TiSi₂C₃ in P6₃mc
functional: r2SCAN
calculated band gap: 1.40 eV

CoIr₃Sb₄Te₄ in R3, +2.4% (0001) biaxial strain, out-of-plane dimension fixed
functional: HSE03
calculated band gap: 0.97 eV

InAlTe₃ in P2₁/m, lattice fixed to that of BiAlTe₃
functional: r2SCAN
calculated band gap: 0.85 eV

BaCdOSe in P63mc, on the lattice of BaCdOS
functional: DD-RSH-CAM
calculated band gap: 3.36 eV

BaCu₂O₃ in Cmmm
functional: HSE06
calculated band gap: 0.00 eV

half-Heusler HfRhAs
functional: HLE17
calculated band gap: 0.43 eV

Nb₃Co₂Cu in P3̄m1, +1% axial strain in the [112̄0] direction
functional: r2SCAN
calculated band gap: 0.00 eV

ZrNiCuSi₂ in I4̄m2, -2.4% axial strain in the [100] direction
functional: PBEsol
calculated band gap: 0.00 eV

YCrF₆ in Fm3̄m
functional: r²SCAN+rVV10
calculated band gap: 3.50 eV

CsPbI₃ in I4/mcm
functional: HSE06
calculated band gap: 2.08 eV

Al5PSb4 in I-4, +2.4% biaxial strain in the (001) plane, other dimensions held
functional: DD-PBE0
calculated band gap: 1.59 eV

MgBe₃H₄F₄ in C2
functional: r2SCAN
calculated band gap: 6.40 eV

V₂S₅ in P2₁/m, biaxially strained by -0.5% in the (001) plane
functional: r²SCAN+D3(BJ)
calculated band gap: 0.00 eV

Nb2CuCS2 in P3m1, -1% biaxial strain in the (11-20) plane
functional: PBEsol
calculated band gap: 0.00 eV

LiSnN in P63mc, on the lattice of LiGeN
functional: r²SCANh
calculated band gap: 1.00 eV

Ag2BiGaS4 in I-4
functional: LDA
calculated band gap: 1.31 eV